yttrium oxytelluride in No. 139 / G₀W₀@r2SCAN (with r2SCAN's spin-orbit coupling added) / computed G0W0+SOC direct band gap: 3.39 eV / computed energy difference between the lowest direct and fundamental quasiparticle gaps (G₀W₀ including spin–orbit coupling): 1.16 eV
BeCN2 in No. 119, gap: HSE06, wavelength: 589, thickness: 500 / r2SCAN with independent particles and HSE06's gap, at 589 nm / index of refraction at 589 nm: 1.96 / birefringence at a wavelength of 589 nm: 0.845
RaBaBi in No. 139 / r2SCAN meta-GGA / formation energy: -0.90 eV/atom
V2CN in No. 194 / r2SCAN meta-GGA / net magnetic moment μ: 0.00 μB per atom
RaPoO3 in No. 221 / r2SCAN+rVV10 / formation energy: -1.98 eV/atom
Mg2Co3Al2 in No. 139 / r2SCAN meta-GGA / formation energy: -0.21 eV/atom
NiPdZn2 in No. 123 / r2SCAN meta-GGA / mean atomic volume: 12.8 Å³/atom
InAsTe3 in No. 160 / r2SCAN+rVV10 / net magnetic moment μ: 0.00 μB per atom
Na2TlInBr4 in No. 38 / r2SCAN+rVV10 / net magnetic moment μ: 0.00 μB per atom
AtO3H in No. 19 / HSE06 with spin-orbit coupling / Eg (HSE06+SOC): 2.56 eV / HSE06 spin splitting at the valence band maximum: 26 meV / HSE06 Rashba coefficient αR at the VBM: 0.23 eV Å / uniaxial share of the spin texture around the valence band maximum, calculated with HSE06: 100 % / overall weight of one spin axis in the VB-edge spin texture with the HSE06 hybrid functional: 100 % / HSE06 spin splitting at the conduction band minimum: 122 meV
LaRuGeSi2 in No. 107 / r2SCAN meta-GGA / ρ_calc: 6.55 g cm⁻³ / energy relative to competing phases: 43 meV atom⁻¹ / cohesion energy: 5.40 eV/atom / electronic density of states at the Fermi level N(EF): 0.38 per eV per atom
BaCd3O4 in No. 121 / r2SCAN+rVV10 / mean atomic volume: 16.1 Å³/atom